PBEsol on r2SCAN geometries gives the recoil ejection of Hf from the surface of F-modified a-HfO₂ (O → 2 F, 0.8 per nm²), initially bare (kick along the outward normal to the Hf atom, which has 5 Hf-O and 1 Hf-F bonds to the surface and lies 1.08 Å below the highest atom, 1.19 nm² cell at 0 K) (remark: not checked against measurements; a learned potential made the glass) a neutral Hf removal energy at frozen geometry of 24.88 eV.
r2SCAN+rVV10 on r2SCAN geometries predicts that the recoil ejection of SiO from the surface of Si₀.₅Ge₀.₅(100)-(2×1) with one H per dimer atom plus 3.3 additional O per nm² (kick along the outward normal to the group SiO as a whole with ligands that it shared with its neighbours, which has 3 Si-Ge and 1 O-Si bonds to the surface and whose Si lies 3.54 Å below the highest atom, 1.22 nm² cell at 0 K) (remark: not checked against measurements) has a single-point removal energy of neutral SiO with no geometry optimization of 7.99 eV.
r2SCAN meta-GGA predicts that the recoil ejection of AlF from the surface of F/Al(111) at a coverage of 7.3 atoms/nm² (kick along the outward normal to the group AlF as a whole, which has 3 Al-F bonds to the surface and whose Al lies 1.58 Å below the highest atom, 0.83 nm² cell at 0 K) (remark: this method missed its lab check on differences between elements' cohesive energies) has a single-point removal energy of neutral AlF with no geometry optimization of 6.84 eV.
r2SCAN+rVV10 on r2SCAN geometries predicts that the recoil ejection of N from the surface of GaN(0001), with H on three in four of the top Ga atoms (kick along the outward normal to the N atom, which has 4 N-Ga bonds to the surface and lies 2.31 Å below the highest atom, 1.05 nm² cell at 0 K) (remark: not checked against measurements) has a neutral N removal energy at frozen geometry of 8.42 eV.